Formula & Space group & Theory & Cell volume per atom [Å³ per atom] \\
\hline
Au$_{3}$W & Pmmn & EAM (force field) & 17.5 \\